First-principles data

## Rh(Me-amd)(CO)2 adsorbed on Al/Rh-terminated RhAl(110), Me-amd: N,N'-dimethylacetamidinate
rev-vdW-DF2 results
minimum bond length from adsorbed-species rhodium to surface aluminum: 2.39 Å
shortest rhodium-rhodium bond from adsorbate to surface: 2.80 Å
minimum bond length from adsorbed-species nitrogen to surface aluminum: 2.02 Å
minimum bond length from adsorbed-species nitrogen to surface rhodium: 2.17 Å
minimum bond length from adsorbed-species carbon to surface rhodium: 1.98 Å
longest carbon-nitrogen bond length in the adsorbate: 1.49 Å